First-principles data

compound; space group; theory; formation energy [eV per atom]
Cd2MgBeTe2Se2; Cmm2, no. 35; AM05; -0.6